## Pb3Sn2O7 (space group Cmcm)
DFT (r2SCAN) results
remark: doubtful
hole mass (harmonic mean over directions): 2.452 m_e

## Pb₂BiTaO₆ (space group No. 225)
DFT (LDA) results
hole mass (harmonic mean over directions): 0.337 m_e

## hafnium(IV) selenide, 2D sheet
DFT (LDA) results
hole mass (harmonic mean over directions): 0.154 m_e

## AlB₃N₄ (space group No. 44), under an applied pressure of 6 GPa
GFN1-xTB (tight binding) results
remark: doubtful
hole mass (harmonic mean over directions): 1.327 m_e

## PbGe₃S₄ (space group No. 8)
DFT (PBEsol) results
hole mass (harmonic mean over directions): 0.300 m_e

## CsAu₃O₂ (space group No. 164)
DFT (PBE) results
hole mass (harmonic mean over directions): 0.646 m_e

## GaAl₃O₆ (space group No. 146), under biaxial strain of +0.75% in the (112̄0) plane
DFT (PBEsol) results
remark: doubtful
hole mass (harmonic mean over directions): 1.711 m_e

## MgLu₂TiO₆ (space group No. 123), in the MgLa₂TiO₆ lattice
DFT (PBEsol) results
remark: doubtful
hole mass (harmonic mean over directions): 1.310 m_e